Computed values

KLiNb2S6 (space group R3), +3% biaxial strain in the (10-10) plane, other dimensions held; r2SCAN; calculated smallest direct gap: 1.607 eV
Mg₃BN₃ (magnesium boron nitride) (space group #123), +2% biaxial strain in the (001) plane; HSE06; calculated smallest direct gap: 1.366 eV; median energy of the optical transitions: 8.923 eV; energy relative to the unstrained cell: 7.093 meV/atom; mean in-plane stress, positive in tension: 5.333 GPa
Rb₄TeSSe₄ (space group #8), +0.8% biaxial strain in the (100) plane; LDA; calculated smallest direct gap: 0.786 eV
TlAlPAs (space group #25); HSE06; calculated smallest direct gap: 0.688 eV
W₂SSeTe₂ (space group #156); GW (G0W0 from r2SCAN); calculated smallest direct gap: 0.694 eV
ZrSi₅C₆ (space group #115); HSE06; calculated smallest direct gap: 1.556 eV
C₂H₁₈CdN₂O₁₂S₂ (space group #2), at 1 GPa; evGW0@r2SCAN; calculated smallest direct gap: 8.482 eV
Ru₂As₃P (space group #6), +1.2% biaxial strain in the (001) plane; HSE06; calculated smallest direct gap: 1.488 eV; energy relative to the unstrained cell: 5.778 meV/atom; mean in-plane stress, positive in tension: 4.923 GPa